First-principles data

Compound	Space group	Method	Mass density [g/cm^3]	Energy relative to competing phases [meV atom⁻¹]	Cohesive energy per atom [eV atom⁻¹]
monoclinic Sc2SbTe5	C2/m	r2SCAN+rVV10	5.57	38	3.87